First-principles data

RhS$_6$Sc$_3$ [Fdd2, #43] / G0W0@r2SCAN / theoretical E$_g$,dir − E$_g$ (G0W0, no excitonic effects) 0.00 eV
H2SiCO [P-62m] / G0W0@r2SCAN / theoretical E$_g$,dir − E$_g$ (G0W0, no excitonic effects) 0.00 eV